Task: estimate the ωB97M-V//r2SCAN+rVV10 result for the reaction GeH4(g) + H* → GeH3* + H2(g) (exchange with a surface group; the molecule's Ge atom gives one of its own H atoms to the leaving group, and takes the surface's) at a surface Ge atom next to Ge on H-covered Si(001)-2×1 (2.36 nm² cell) (remark: not checked against measurements; a lower path may exist).
Answer: activation barrier (from the adsorbed state) 2.26 eV, transition-state energy (relative to the separated reactants) 2.00 eV, reverse barrier (from the adsorbed products) 2.43 eV and overall barrier (largest rise from any state to a later one, desorption included) 2.26 eV

Q: What does LAK on r2SCAN geometries give for an In atom (bonded to 5 O; 2.93 Å from the defect) at interstitial H (charge +1; as a hydroxyl; nearest metals Zn at 2.4 Å, Zn at 2.4 Å, In at 2.5 Å, Zn at 2.8 Å and In at 2.9 Å) in amorphous indium gallium zinc oxide with an atomic ratio of In:Ga:Zn = 5:1:6 (remark: such values missed their lab check, which had only other elements; a learned potential made the glass)?
A: The quadrupole coupling C_Q of ¹¹⁵In is 229 MHz.